According to r²SCAN, the (110) L12 Ni3Pt surface has an E_vac − EF of 4.58 eV. According to r²SCAN+rVV10, the (210) facet of In4Se (indium selenide) (I4/m, No. 87) has an E_vac − EF of 3.96 eV. According to r²SCAN, the (100) facet of Pd3Pt2In3 intermetallic (Cmmm, No. 65) has an E_vac − EF of 4.18 eV. According to PBEsol, the (001) facet of TaNb2Se (tantalum niobium selenide) (P4/nmm, No. 129) has an E_vac − EF of 4.04 eV. At the r²SCAN level, the (130) facet of Re2RhB (rhenium rhodium boride) (Cmcm, No. 63) shows an E_vac − EF of 5.10 eV. According to r²SCAN, the (10-11) surface of MnRhSn (P63/mmc) has an E_vac − EF of 4.32 eV. At the r²SCAN level, the (2-1-11) facet of CoNiPt intermetallic (P3112, No. 151) shows an E_vac − EF of 5.04 eV. According to r²SCAN, the (113) facet of Pd2Cu11Zn7 intermetallic (P4/mmm, No. 123) has an E_vac − EF of 4.61 eV. According to PBEsol, the (110) surface of ReRuAl (P4mm) has an E_vac − EF of 4.97 eV. At the r²SCAN level, the (0001) facet of W2OsN (tungsten osmium nitride) (P63/mmc, No. 194) shows an E_vac − EF of 5.77 eV. At the r²SCAN level, the (0001) surface of Mo2CrB6P12 (P-62m) (no spin) shows an E_vac − EF of 5.57 eV. According to r²SCAN, the (210) facet of FeNiB2 (iron nickel boride) (P21/m, No. 11) has an E_vac − EF of 5.19 eV. According to r²SCAN, the (001) facet of U2Cr2C3 (uranium chromium carbide) (C2/m, No. 12) has an E_vac − EF of 3.46 eV. In the lab, TiSi2 (Fddd) shows a work function of 3.95 eV. At the r²SCAN level, the (11-20) C40 titanium disilicide surface (P6222, No. 180) shows an E_vac − EF of 3.80 eV. At the r²SCAN level, the (010) facet of GdFeCoNi3 intermetallic (Amm2, No. 38) shows an E_vac − EF of 3.82 eV. At the r²SCAN+rVV10 level, the (100) surface of In2Te (P4/nmm) shows an E_vac − EF of 4.33 eV. At the r²SCAN level, the (15-1) surface of Mg10N (C2/m) shows an E_vac − EF of 3.51 eV. At the r²SCAN level, the (114) facet of NbW3 intermetallic (Immm, No. 71) shows an E_vac − EF of 4.30 eV. According to r²SCAN, the (110) facet of ScPb3 intermetallic (Pm-3m, No. 221) has an E_vac − EF of 3.69 eV. According to r²SCAN, the (001) GeNbSe surface (P4/nmm, No. 129) has an E_vac − EF of 4.63 eV. At the r²SCAN level, the (110) facet of TiFeSb (titanium iron antimonide) (F-43m, No. 216) shows an E_vac − EF of 4.12 eV. According to r²SCAN, the (111) facet of LaSnBi intermetallic (Cmcm, No. 63) has an E_vac − EF of 3.73 eV. At the r²SCAN level, the (01-12) surface of Sc6O5N (P-3m1) shows an E_vac − EF of 2.24 eV. According to r²SCAN, the (111) facet of Sc3AlH (scandium aluminum hydride) (Pm-3m, No. 221) has an E_vac − EF of 3.80 eV.